- SiO2 (P41212), α-cristobalite structure, in shear on (010) along [100], other stresses relaxed: r2SCAN length of the most stretched Si–O bond at 0% shear strain 1.613 Å, length of the most stretched Si–O bond at 1.4% shear strain 1.613 Å, length of the most stretched Si–O bond at 3.5% shear strain 1.613 Å, length of the most stretched Si–O bond at 7% shear strain 1.613 Å, length of the most stretched Si–O bond at 10.5% shear strain 1.614 Å, length of the most stretched Si–O bond at 14% shear strain 1.615 Å